DFT results

orthorhombic BaCu4As2 (Cmmm), at 10 GPa by r2SCAN meta-GGA => calculated E_gap 0.00 eV
rhombohedral AlBN2 (R3m), at 1.5 GPa by M06-SX => calculated E_gap 4.47 eV
monoclinic MgV2Te4 (C2/m) by HSE06 hybrid DFT (remark: doubtful: the gap is so narrow that the bands may be crossed or inverted) => calculated E_gap 0.14 eV
trigonal PdTeSe (P3m1) by r2SCAN+SOC => calculated E_gap 0.00 eV
tetragonal CaMgLaAg (P4mm) by HSE06 hybrid DFT => calculated E_gap 0.00 eV
trigonal HgSiAsH (P3m1), lattice parameters set to HgSiPH values by r2SCAN+rVV10 => calculated E_gap 1.13 eV
monoclinic Sn2PbGeSe8 (P2/m), applied [100]–[010] shear of +3% by rev-vdW-DF2 => calculated E_gap 0.00 eV
trigonal Ca2SF2 (P-3m1), applied [0001]–[1-100] shear of +3% by AM05 => calculated E_gap 3.70 eV
ReRh2 (Cmcm), at 2.5 GPa by r2SCAN+SOC => calculated E_gap 0.00 eV
rhombohedral SrCO3 (R3m), +2% strain along the [1-100] axis, no transverse cell relaxation by HSE06 hybrid DFT => calculated E_gap 6.23 eV
CsCl-type RhIn (Pm-3m), +0.8% (110) biaxial strain by r2SCAN meta-GGA => calculated E_gap 0.00 eV
tetragonal Cs5AuO2Se (P4/mmm) by HLE16 => calculated E_gap 2.60 eV
YCO3F (P-62m) by r2SCAN-L => calculated E_gap 4.80 eV
tetragonal Ba2Ag2SeTeCl2 (P4mm) by DFT-LDA => calculated E_gap 1.25 eV
monoclinic CaLuLiS3 (C2/m) by GAM => calculated E_gap 2.01 eV
orthorhombic MgRuO4 (Pnc2), +0.8% (001) biaxial strain by DFT (PBEsol) => calculated E_gap 0.00 eV
rhombohedral Na3MoO3F3 (R3) by PBE0-1/3 => calculated E_gap 7.14 eV
trigonal InGaPSb (P3m1), -3% (0001) biaxial strain by HSE06 hybrid DFT => calculated E_gap 0.00 eV
tetragonal CaAlGa3 (I-4m2) by HSE06 hybrid DFT => calculated E_gap 0.00 eV
trigonal NaPbIrH6 (P3m1) by HSE06 hybrid DFT => calculated E_gap 2.95 eV
monoclinic Rb5TlC2O6F2 (Pm) by r2SCAN meta-GGA => calculated E_gap 4.33 eV
scheelite SrWO4, uniaxial [110] strain of -0.8% by HSE06 hybrid DFT => calculated E_gap 6.06 eV
Ag2SiSTe2 (Cmc21) by optB86b-vdW => calculated E_gap 0.44 eV
monoclinic Ca5Te3SSe (Cm) by GLLB-SC => calculated E_gap 3.10 eV